r²SCAN+U run on BaLaMnO4 (I4mm) finished: Pugh ratio (K/G) = 2.27, speed of longitudinal sound waves = 5.37 km/s, shear-wave speed cs = 2.83 km/s, mean sound speed = 3.17 km/s, T_Debye = 387 K, κ_min = 1.0 W/m·K